DFT results

Q: What does LAK on r2SCAN geometries give for an O atom (bonded to 1 In and 2 Ga at 1.92 to 2.13 Å) in amorphous indium gallium oxide with an atomic In:Ga ratio of 3:1 (melt-quench model no. 7, without defects) (remark: such values missed their lab check; a learned potential made the glass)?
A: The quadrupole coupling C_Q of ¹⁷O is 2.47 MHz.

Task: estimate the HSE06 on r2SCAN geometries result for an O atom (bonded to 2 Ga and 1 Zn; 3.62 Å from the defect) at an O vacancy with one H 3.5 Å away (charge -1; as H on metal; the missing O was bonded to 1 In and 3 Zn; the metals nearest to the vacant site are In at 1.6 Å, In at 1.8 Å, Zn at 2.0 Å, Zn at 3.6 Å and In at 3.9 Å) in a-InGaZnO$_4$ obtained at a quenching rate of 270 K ps⁻¹ (remark: such values missed their lab check; a learned potential made the glass; metals trap two of the electrons, and in HSE06 such forms are almost never as stable as charge +1; includes a lasting rearrangement of the glass).
Answer: quadrupole coupling C_Q of ¹⁷O 3.81 MHz

Q: What does LAK on r2SCAN geometries give for an O atom (bonded to 3 Ga at 1.83 to 1.99 Å) in amorphous indium gallium oxide with an atomic In:Ga ratio of 1:2 (melt-quench model no. 8, without defects) (remark: such values missed their lab check; a learned potential made the glass)?
A: The quadrupole coupling C_Q of ¹⁷O is 4.50 MHz.

Task: estimate the r2SCAN with semicore states result for an O atom (bonded to 2 In and 1 Ga at 1.83 to 2.15 Å) in amorphous phase of In-Ga-Zn-O with 2:1:3 cation stoichiometry (melt-quench model no. 5, without defects) (remark: such values missed their lab check; a learned potential made the glass).
Answer: quadrupole coupling C_Q of ¹⁷O 3.30 MHz

Q: What does LAK on r2SCAN geometries give for an O atom (bonded to 2 Ga and 1 Zn; 2.63 Å from the defect) at an O vacancy with one H 2.1 Å away (charge -1; as H on metal; the missing O was bonded to 1 In, 1 Ga and 1 Zn; the metals nearest to the vacant site are Zn at 1.5 Å, Ga at 1.6 Å, In at 2.4 Å, Ga at 3.1 Å and Zn at 3.3 Å) in amorphous phase of In-Ga-Zn-O with 1:3:2 cation stoichiometry (remark: such values missed their lab check; a learned potential made the glass; the structure isn't a minimum in HSE06; metals trap two of the electrons, and in HSE06 such forms are almost never as stable as charge +1)?
A: The quadrupole coupling C_Q of ¹⁷O is 3.98 MHz.

Q: What does r2SCAN meta-GGA give for an O atom (neighbours Ga at 1.88 Å (which has 4 O), Ga at 1.93 Å (4 O), Ga at 1.94 Å (5 O); 2.36 Å from the defect) at an O vacancy (charge 0; the missing O was bonded to 3 Ga; nearest metals Ga at 1.5 Å, Ga at 1.6 Å, Ga at 2.1 Å, Ga at 3.2 Å and Ga at 3.4 Å) in am-Ga$_2$O$_3$ (remark: such values missed their lab check; a learned potential made the glass)?
A: The quadrupole coupling C_Q of ¹⁷O is 5.08 MHz and the field-gradient asymmetry η is 0.21.

Q: What does r2SCAN with semicore states give for an O atom (bonded to 2 In and 2 Zn at 1.91 to 2.24 Å) in amorphous phase of In-Ga-Zn-O with 1:1:2 cation stoichiometry (melt-quench model no. 7, without defects) (remark: such values missed their lab check; a learned potential made the glass)?
A: The quadrupole coupling C_Q of ¹⁷O is -1.92 MHz.

Task: estimate the HSE06 on r2SCAN geometries result for an O atom (bonded to 3 Ga and 1 Zn; 3.23 Å from the defect) at an O vacancy (charge 0; the missing O was bonded to 2 Ga and 1 Zn; nearest metals Ga at 1.5 Å, Ga at 1.5 Å, Zn at 2.3 Å, Ga at 2.9 Å and Ga at 3.3 Å) in amorphous gallium zinc oxide with an atomic Ga:Zn ratio of 2:1 (remark: such values missed their lab check; a learned potential made the glass).
Answer: quadrupole coupling C_Q of ¹⁷O 3.68 MHz

Task: estimate the LAK on r2SCAN geometries result for an O atom (bonded to 4 In at 2.07 to 2.24 Å) in amorphous indium zinc oxide with an atomic In:Zn ratio of 2:1 (melt-quench model no. 4, without defects) (remark: such values missed their lab check; a learned potential made the glass).
Answer: quadrupole coupling C_Q of ¹⁷O 1.89 MHz

Q: What does HSE06 on r2SCAN geometries give for an O atom (bonded to 3 Ga; 3.57 Å from the defect) at interstitial H (charge -1; as a hydroxyl; nearest metals Ga at 2.3 Å, Zn at 2.4 Å, Ga at 2.6 Å, Ga at 3.1 Å and Zn at 3.2 Å) in amorphous Ga-Zn oxide (Ga:Zn = 5:1) (remark: such values missed their lab check; a learned potential made the glass; metals trap two of the electrons)?
A: The quadrupole coupling C_Q of ¹⁷O is 5.92 MHz.

Q: What does HSE06 on r2SCAN geometries give for an O atom (bonded to 1 In and 2 Ga; 3.19 Å from the defect) at an O vacancy (charge 0; the missing O was bonded to 1 In and 2 Ga; nearest metals Ga at 1.6 Å, Ga at 2.1 Å, In at 2.2 Å, Ga at 3.0 Å and Ga at 3.3 Å) in amorphous indium gallium oxide with an atomic In:Ga ratio of 1:5 (remark: such values missed their lab check; a learned potential made the glass)?
A: The quadrupole coupling C_Q of ¹⁷O is 4.38 MHz.

Task: estimate the LAK on r2SCAN geometries result for an O atom (bonded to 1 Ga and 2 Zn; 3.95 Å from the defect) at interstitial H (charge +1; as a hydroxyl; nearest metals Zn at 2.4 Å, Zn at 2.4 Å, Zn at 2.5 Å, Zn at 2.6 Å and Zn at 2.8 Å) in amorphous gallium zinc oxide with an atomic Ga:Zn ratio of 1:5 (remark: such values missed their lab check; a learned potential made the glass; includes a lasting rearrangement of the glass).
Answer: quadrupole coupling C_Q of ¹⁷O 4.17 MHz

Task: estimate the r2SCAN meta-GGA result for an O atom (bonded to 2 In and 1 Ga; 3.29 Å from the defect) at interstitial H (charge -1; as a hydroxyl; nearest metals In at 2.6 Å, Zn at 2.8 Å, In at 2.8 Å, In at 2.9 Å and In at 3.0 Å) in amorphous phase of In-Ga-Zn-O with 3:1:1 cation stoichiometry (remark: such values missed their lab check; a learned potential made the glass; it may ionize in a larger cell; metals trap two of the electrons, and in HSE06 such forms are almost never as stable as charge +1; includes a lasting rearrangement of the glass).
Answer: quadrupole coupling C_Q of ¹⁷O 5.28 MHz and field-gradient asymmetry η 0.10

Q: What does HSE06 on r2SCAN geometries give for an O atom (bonded to 2 In and 2 Zn; 2.69 Å from the defect) at an O vacancy holding one H (charge +1; as H on metal; the missing O was bonded to 3 In and 1 Zn; nearest metals In at 2.2 Å, In at 2.5 Å, Zn at 2.5 Å, In at 2.5 Å and In at 3.0 Å) in amorphous phase of In-Ga-Zn-O with 1:3:6 cation stoichiometry (remark: such values missed their lab check; a learned potential made the glass)?
A: The quadrupole coupling C_Q of ¹⁷O is -1.82 MHz.

Task: estimate the LAK on r2SCAN geometries result for an O atom (bonded to 2 In and 2 Zn at 1.90 to 2.22 Å) in amorphous indium zinc oxide with an atomic In:Zn ratio of 1:2 (melt-quench model no. 5, without defects) (remark: such values missed their lab check; a learned potential made the glass).
Answer: quadrupole coupling C_Q of ¹⁷O -2.94 MHz

Task: estimate the LAK on r2SCAN geometries result for an O atom (bonded to 1 In, 1 Ga and 2 Zn; 3.17 Å from the defect) at an O vacancy with one H 2.3 Å away (charge -1; as H on metal; the missing O was bonded to 2 In and 1 Zn; the metals nearest to the vacant site are In at 1.6 Å, In at 1.8 Å, Zn at 2.3 Å, Zn at 2.8 Å and Zn at 3.3 Å) in amorphous phase of In-Ga-Zn-O with 2:1:2 cation stoichiometry (remark: such values missed their lab check; a learned potential made the glass; metals trap two of the electrons, and in HSE06 such forms are almost never as stable as charge +1).
Answer: quadrupole coupling C_Q of ¹⁷O 1.50 MHz

Q: What does HSE06 on r2SCAN geometries give for an O atom (bonded to 4 Zn; 2.49 Å from the defect) at an O vacancy holding two H (charge 0; as two H on metals; the missing O was bonded to 4 Zn; nearest metals Zn at 1.9 Å, Zn at 1.9 Å, Zn at 2.3 Å, Zn at 2.4 Å and Zn at 3.1 Å) in amorphous indium zinc oxide with an atomic In:Zn ratio of 1:5 (remark: such values missed their lab check; a learned potential made the glass)?
A: The quadrupole coupling C_Q of ¹⁷O is 2.96 MHz.

Task: estimate the LAK on r2SCAN geometries result for an O atom (bonded to 3 Ga at 1.89 to 2.01 Å) in amorphous In-Ga oxide (In:Ga = 1:1) (defect-free, quenched sample 5) (remark: such values missed their lab check; a learned potential made the glass).
Answer: quadrupole coupling C_Q of ¹⁷O 4.30 MHz

Q: What does HSE06 on r2SCAN geometries give for an O atom (bonded to 2 In and 2 Zn; 3.74 Å from the defect) at an O vacancy holding one H (charge +1; as H on metal; the missing O was bonded to 3 In; nearest metals In at 1.9 Å, In at 2.1 Å, In at 2.3 Å, In at 3.1 Å and Ga at 3.3 Å) in amorphous phase of In-Ga-Zn-O with 2:1:1 cation stoichiometry (remark: such values missed their lab check; a learned potential made the glass)?
A: The quadrupole coupling C_Q of ¹⁷O is 1.55 MHz.

Q: What does r2SCAN meta-GGA give for an O atom (bonded to 2 In and 1 Ga; 3.93 Å from the defect) at interstitial H (charge -1; as a hydroxyl; nearest metals In at 2.1 Å, In at 2.4 Å, In at 2.4 Å, In at 2.7 Å and In at 2.8 Å) in amorphous indium gallium oxide with an atomic In:Ga ratio of 2:1 (remark: such values missed their lab check; a learned potential made the glass; the structure isn't a minimum in HSE06; it may ionize in a larger cell; metals trap two of the electrons, and in HSE06 such forms are almost never as stable as charge +1)?
A: The quadrupole coupling C_Q of ¹⁷O is 4.32 MHz and the field-gradient asymmetry η is 0.43.

Q: What does r2SCAN meta-GGA give for an O atom (bonded to 1 Ga and 2 Zn; 3.56 Å from the defect) (the lower in coupling of 2 such) at an O vacancy holding one H (charge +1; as H on metal; the missing O was bonded to 2 Ga and 1 Zn; nearest metals Ga at 1.8 Å, Zn at 2.0 Å, Ga at 2.8 Å, Ga at 3.5 Å and Ga at 3.6 Å) in amorphous Ga-Zn oxide (Ga:Zn = 1:1) (remark: such values missed their lab check; a learned potential made the glass)?
A: The quadrupole coupling C_Q of ¹⁷O is 3.77 MHz and the field-gradient asymmetry η is 0.10.

Task: estimate the r2SCAN meta-GGA result for an O atom (neighbours Ga at 1.87 Å (which has 5 O), Ga at 1.92 Å (4 O), Zn at 2.05 Å (5 O); 2.42 Å from the defect) at an O vacancy holding one H (charge -1; as H on metal; the missing O was bonded to 1 In, 2 Ga and 1 Zn; nearest metals Zn at 1.6 Å, Ga at 2.0 Å, Ga at 2.1 Å, In at 2.5 Å and Ga at 2.9 Å) in amorphous In-Ga-Zn oxide (In:Ga:Zn = 2:3:1) (remark: such values missed their lab check; a learned potential made the glass; it may ionize in a larger cell; metals trap two of the electrons, and in HSE06 such forms are almost never as stable as charge +1).
Answer: quadrupole coupling C_Q of ¹⁷O 5.70 MHz and field-gradient asymmetry η 0.17

Task: estimate the HSE06 on r2SCAN geometries result for an O atom (bonded to 4 In; 2.99 Å from the defect) at an O vacancy holding one H (charge -1; as H on metal; the missing O was bonded to 2 In and 2 Zn; nearest metals Zn at 2.0 Å, In at 2.0 Å, Zn at 2.2 Å, In at 2.4 Å and Zn at 3.1 Å) in amorphous In-Ga-Zn oxide (In:Ga:Zn = 5:1:6) (remark: such values missed their lab check; a learned potential made the glass; it may ionize in a larger cell; metals trap two of the electrons, and in HSE06 such forms are almost never as stable as charge +1).
Answer: quadrupole coupling C_Q of ¹⁷O -4.09 MHz

Q: What does r2SCAN meta-GGA give for an O atom (bonded to 4 In; 2.66 Å from the defect) at an O vacancy with one H 2.6 Å away (charge -1; as H on metal; the missing O was bonded to 3 In; the metals nearest to the vacant site are In at 1.9 Å, In at 2.2 Å, In at 2.3 Å, In at 2.9 Å and Zn at 3.2 Å) in amorphous phase of In-Ga-Zn-O with 10:1:1 cation stoichiometry (remark: such values missed their lab check; a learned potential made the glass; it may ionize in a larger cell; metals trap two of the electrons, and in HSE06 such forms are almost never as stable as charge +1)?
A: The quadrupole coupling C_Q of ¹⁷O is 3.85 MHz and the field-gradient asymmetry η is 0.35.